Computed values

## Hf3MnRu2 (P4/mmm, #123)
r2SCAN meta-GGA results
minimum Hf–Ru interatomic distance: 2.79 Å
minimum Hf–Mn interatomic distance: 2.81 Å